DFT results

Cu3Au-type Pt3Sn by DFT-PBEsol => density of states within about 0.2 eV of the Fermi level 0.305 states/eV per atom, mean Fermi velocity 3.077 10⁵ m/s
AlB2-type niobium diboride, applied [1-100]–[11-20] shear of +6.75% by DFT-PBEsol => density of states within about 0.2 eV of the Fermi level 0.332 states/eV per atom, mean Fermi velocity 8.195 10⁵ m/s, energy relative to the unstrained cell 32.38 meV/atom, shear stress 16.91 GPa
Pt3Ni4Cu in I4/mmm, under an applied pressure of 15 GPa by PBEsol+SOC (remark: doubtful) => density of states within about 0.2 eV of the Fermi level 1.598 states/eV per atom, largest spin moment on one atom 0.161 μB, largest orbital moment on one atom, in size 0.028 μB
Ru5Ir in Amm2 by DFT-HSE06 => density of states within about 0.2 eV of the Fermi level 0.594 states/eV per atom
V2Ni3Pd3 in Fmmm, at the lattice parameters of V2Pd3Au3 by DFT-r2SCAN (remark: doubtful) => density of states within about 0.2 eV of the Fermi level 1.111 states/eV per atom, spin polarisation near the Fermi level 81.90 %, shear modulus (Hill average) 39.43 GPa, Young's modulus (Hill average) 92.22 GPa, largest spin moment on one atom 2.325 μB, Poisson's ratio (Hill average) 0.169
Mn2CoGa in P4/mmm by MS2 => density of states within about 0.2 eV of the Fermi level 0.320 states/eV per atom, mean Fermi velocity 3.479 10⁵ m/s, spin polarisation near the Fermi level -21.72 %, largest spin moment on one atom 3.175 μB
Ir4AgCu in Amm2, ε_[010] = -1.2%, uniaxial by HISS+SOC => density of states within about 0.2 eV of the Fermi level 0.549 states/eV per atom
TaW7 in P4/mmm, (100) biaxial strain, ε = +1% by N12 => density of states within about 0.2 eV of the Fermi level 0.371 states/eV per atom, energy relative to the unstrained cell 4.370 meV/atom, mean in-plane stress, positive in tension 4.819 GPa
Ca2LaInSi in I4mm, (001) biaxial strain, ε = -1.5% by DFT-HSE06 => density of states within about 0.2 eV of the Fermi level 0.697 states/eV per atom
YbAu2 in Fd-3m by DFT-HSE06 => density of states within about 0.2 eV of the Fermi level 0.493 states/eV per atom
Ta5Os in P4/mmm by DFT-PBEsol => density of states within about 0.2 eV of the Fermi level 0.684 states/eV per atom, shear modulus (Hill average) 95.75 GPa, Young's modulus (Hill average) 253.9 GPa, elastic constant C11 350.9 GPa, elastic constant C12 204.9 GPa, elastic constant C13 184.3 GPa
ZrCo2Sb2 in P-3m1 by DFT-PBEsol => density of states within about 0.2 eV of the Fermi level 0.772 states/eV per atom
ZnV2Se4 in C2/m, (001) biaxial strain, ε = +1% by DFT (LDA) => density of states within about 0.2 eV of the Fermi level 0.530 states/eV per atom
Au6CuAl2 in C2/m, (001) biaxial strain, ε = +2.4% by DFT-r2SCAN => density of states within about 0.2 eV of the Fermi level 0.278 states/eV per atom, energy relative to the unstrained cell 4.785 meV/atom
Ni3P2 in P-4m2, +3% uniaxial strain along [100] by DFT-HSE06 => density of states within about 0.2 eV of the Fermi level 0.403 states/eV per atom, energy relative to the unstrained cell -0.965 meV/atom, uniaxial stress, positive in tension -0.062 GPa
gamma-titanium monoaluminide, applied [110]–[001] shear of +1.5% by LAK => density of states within about 0.2 eV of the Fermi level 0.764 states/eV per atom, mean Fermi velocity 4.210 10⁵ m/s, energy relative to the unstrained cell 1.494 meV/atom, shear stress 1.955 GPa
Ta2Fe3Co in R-3m, magnetic ordering: UUD by MVS => density of states within about 0.2 eV of the Fermi level 1.067 states/eV per atom, spin polarisation near the Fermi level 9.07 %, largest spin moment on one atom 2.561 μB
MoPt4Ni4 in I4/mmm by DFT-HSE06 => density of states within about 0.2 eV of the Fermi level 0.611 states/eV per atom
Hf4Ru3Zn in P4/mmm, at 6 GPa by DFT-HSE06 => density of states within about 0.2 eV of the Fermi level 0.149 states/eV per atom
HfTiTa2Si4 in Pmmm, at the lattice parameters of HfTiV2Si4 by rMS-RPBEl => density of states within about 0.2 eV of the Fermi level 0.454 states/eV per atom
Co2AgSb4 in R-3m by DFT (LDA) => density of states within about 0.2 eV of the Fermi level 0.456 states/eV per atom
WSi2 in Cmcm by OFR2 => density of states within about 0.2 eV of the Fermi level 0.306 states/eV per atom
InAlS2 in R-3m by DFT-HSE06 => density of states within about 0.2 eV of the Fermi level 0.030 states/eV per atom
Ta3Mo5 in Imm2, at 4 GPa by DFT-r2SCAN => density of states within about 0.2 eV of the Fermi level 0.466 states/eV per atom
Hf4AlC2As in P-6m2 by DFT-PBEsol => density of states within about 0.2 eV of the Fermi level 0.433 states/eV per atom
MnCuZn6 in P4/mmm, (001) biaxial strain, ε = +2% by PBEsol+SOC => density of states within about 0.2 eV of the Fermi level 0.326 states/eV per atom, largest spin moment on one atom 2.981 μB, largest orbital moment on one atom, in size 0.012 μB
V2O in P-3m1 by r2SCAN+rVV10 => density of states within about 0.2 eV of the Fermi level 0.649 states/eV per atom, mean Fermi velocity 2.604 10⁵ m/s
LaPtAlO6 in P312, -3% biaxial strain in the (10-10) plane, other dimensions held by DFT-PBEsol => density of states within about 0.2 eV of the Fermi level 0.832 states/eV per atom, energy relative to the unstrained cell 24.68 meV/atom, mean in-plane stress, positive in tension -10.49 GPa
Pb3Zn2Te5 in R-3m by DFT-HSE06 => density of states within about 0.2 eV of the Fermi level 0.048 states/eV per atom
Ba6InAu in I4/mmm by DFT-r2SCAN => density of states within about 0.2 eV of the Fermi level 0.964 states/eV per atom
La2LuAg in I4/mmm by DFT-PBEsol => density of states within about 0.2 eV of the Fermi level 1.171 states/eV per atom
CuGaF4 in P-43m, under an applied pressure of 4 GPa by AM05 => density of states within about 0.2 eV of the Fermi level 1.250 states/eV per atom